DFT results

Compound & Symmetry & Theory & Result \\
\hline
Sc₄SnBiN₂ & P6̄m2 & r²SCAN & mean Bader charge (Sc) 1.57 e; mean Bader charge (Sn) -1.15 e; mean Bader charge (Bi) -1.00 e; mean Bader charge (N) -2.07 e \\
Ti₂MoZn & P4/mmm & r²SCAN & mean Bader basin volume (Ti) 11.0 Å³; mean Bader basin volume (Mo) 21.8 Å³; mean Bader basin volume (Zn) 17.8 Å³ \\
Li₂YScS₄ & P2/m & r²SCAN & electron density of states mass 0.87 m_e; effective density of conduction states at 300 K 2e+19 per cm³; distance to the next conduction band 0.08 eV; hole mass 0.96 m_e; hole density of states mass 2.7 m_e; effective density of valence states at 300 K 1.1e+20 per cm³ \\
Sr₃Au₃Zn₂ & Cmcm & r²SCAN & daylight through a 10 nm film 33 %; width of hyperbolic range 0.00 eV; mean interband ε2 from 800 to 2500 nm 38 \\
FeNiPtCu & I4̄m2 & r²SCAN & electrons per atom (filled shells, Fe 3d) 6.5; band centre from the Fermi level (filled shells, Fe 3d) -3.60 eV; electrons per atom (filled shells, Ni 3d) 8.9; band centre from the Fermi level (filled shells, Ni 3d) -1.87 eV; electrons per atom (filled shells, Pt 5d) 9.1; band centre from the Fermi level (filled shells, Pt 5d) -3.89 eV \\
Ba4Ag2Au & C2/m & r²SCAN & electrons per atom (filled shells, Ba 5p) 6.0; band centre from the Fermi level (filled shells, Ba 5p) -14.55 eV; electrons per atom (filled shells, Ag 4d) 9.9; band centre from the Fermi level (filled shells, Ag 4d) -4.93 eV; electrons per atom (filled shells, Au 5d) 9.8; band centre from the Fermi level (filled shells, Au 5d) -4.83 eV \\
MnAuAl₂ & P4/mmm & r²SCAN & elastic constant (C11) 201 GPa; elastic constant (C12) 84.1 GPa; elastic constant (C13) 88.9 GPa; elastic constant (C33) 160 GPa; elastic constant (C44) 70.6 GPa; elastic constant (C66) 69.9 GPa \\
TiCo₆Ge₆ & P6/mmm & r²SCAN & plasma frequency 2.63 eV; rms Fermi velocity 2.90 ×10⁵ m/s; resistivity times mean free path 22.9 ×10⁻¹⁶ Ω m²; lowest plasma frequency 1.78 eV; highest plasma frequency 3.80 eV; resistivity times mean free path along best axis 11.6 ×10⁻¹⁶ Ω m² \\
Ba₃LaV₃O₁₂ & Cm & r²SCAN & electron density of states mass 5.2 m_e; effective density of conduction states at 300 K 3e+20 per cm³; distance to the next conduction band 0.04 eV; hole mass 21 m_e; hole density of states mass 14 m_e; effective density of valence states at 300 K 1.3e+21 per cm³ \\
Cu₂CdGeSe₂S₂ & C2 & r²SCAN+SOC & valence spin splitting 4 meV; valence spin splitting coefficient α 0.24 eV Å; conduction spin splitting 2 meV; conduction spin splitting coefficient α 0.25 eV Å \\
omega-zirconium & - & r²SCAN & resistivity times mean free path along worst axis 14.3 ×10⁻¹⁶ Ω m² \\
AcCrO₄Br & C2/m & r²SCAN & nearest neighbours (Cr–O) 1.62 Å; nearest neighbours (Ac–O) 2.55 Å; nearest neighbours (Ac–Br) 3.09 Å \\
Ni₂PtSn & Fm3̄m & r²SCAN & states at Fermi level with spin-orbit coupling 0.57 per eV per atom \\
LaW₉O₂₈ & P6mm & r²SCAN+U & magnetisation 0.022 T; spin polarisation at Fermi level 78 % \\
Hf₂(AsO₄)₂(SO₄) & Cc & r²SCAN & energy above hull 0.0 meV/atom; cohesive energy 5.51 eV/atom; density 4.39 g/cm³; formation energy with spin-orbit coupling -2.241 eV/atom \\
YCuAuGa₂ & P4/nmm & r²SCAN & elastic constant (C11) 160 GPa; elastic constant (C12) 63.2 GPa; elastic constant (C13) 92.3 GPa; elastic constant (C33) 150 GPa; elastic constant (C44) 50.1 GPa; elastic constant (C66) 33.3 GPa \\